[harmonic transition-state theory on RPBE//rev-vdW-DF2] Ru(C6H6)(chd)* → Ru(cyclo[CCHCHCHCHCH])(chd)* + H* on the Ru(10-15) surface carrying 5.9 adsorbed NH per nm², 1.69 nm² cell, chd: 1,3-cyclohexadiene (remark: the layer rearranges into a higher form than its reference, and a lower one may exist; the search may have missed a lower arrangement of the layer; may be too fast, as any rise to the separated fragments isn't counted): log10 of the reaction probability per collision from the gas (300 °C, if the layer doesn't block it) = -17.9